Calculated properties

Compound; Space group; System; Theory; Result
rhombohedral Cd3Zn4S7; R3m; -; DFT (r2SCAN); "lowest zone-center optical phonon frequency (negative if imaginary) 25.76 cm⁻¹; isotropic average of the lattice thermal conductivity tensor at 300 K 7.143 W/(m·K); in-plane (⊥ c) lattice thermal conductivity at 300 K 7.726 W/(m·K); κL along the c axis at 300 K 5.978 W/(m·K); mean phonon thermal conductivity κph at 300 K, excluding phonon-isotope scattering 7.397 W/(m·K)"
rhombohedral SbN9; R-3; at a pressure of 4 GPa; HSE06+D3(BJ); lowest zone-center optical phonon frequency (negative if imaginary) 82.42 cm⁻¹
L12 Fe3Ga; Pm-3m; +2% biaxial strain in the (001) plane; DFT-PBEsol; lowest zone-center optical phonon frequency (negative if imaginary) 180.1 cm⁻¹
trigonal ScInAl2O6; P-3m1; at a pressure of 4 GPa; DFT (r2SCAN); lowest zone-center optical phonon frequency (negative if imaginary) 117.0 cm⁻¹
cubic Sc3SnO; Pm-3m; -; MACE-MPA-0 (machine-learned potential); lowest zone-center optical phonon frequency (negative if imaginary) 154.0 cm⁻¹
trigonal LaPtI; P-3m1; +2.25% biaxial strain parallel to (0001); MACE-MPA-0+D3(BJ) (machine-learned potential); lowest zone-center optical phonon frequency (negative if imaginary) 34.25 cm⁻¹
cubic BaSi2; -; -1.2% biaxial strain parallel to (001); DFT (r2SCAN); lowest zone-center optical phonon frequency (negative if imaginary) 59.60 cm⁻¹
tetragonal VPd2Pt; P4/mmm; -0.8% biaxial strain parallel to (100); DFT (r2SCAN); lowest zone-center optical phonon frequency (negative if imaginary) 120.1 cm⁻¹
tetragonal DyMn2GeSi; I4mm; -; SevenNet-0 (machine-learned potential); lowest zone-center optical phonon frequency (negative if imaginary) 112.8 cm⁻¹
monoclinic SnBr2I2; C2/c; at a pressure of 3 GPa; SevenNet-0+D3(BJ) (machine-learned potential); lowest zone-center optical phonon frequency (negative if imaginary) 24.01 cm⁻¹
orthorhombic Cu2HgSnSe2Te2; Fmm2; [010] axis strained by +1%, remaining dimensions unchanged; DFT-PBEsol; lowest zone-center optical phonon frequency (negative if imaginary) 33.69 cm⁻¹
tetragonal InGeGaTe3; I4mm; -1% biaxial strain parallel to (100); DFT (r2SCAN); lowest zone-center optical phonon frequency (negative if imaginary) -67.77 cm⁻¹